We ran r2SCAN+rVV10 on Na3TlAg2O6 [C2/m] and found that its formation energy is -0.9 eV/atom.

When Rb2Be5F12 [C222] is calculated with r2SCAN+rVV10, the formation energy is -3.4 eV/atom.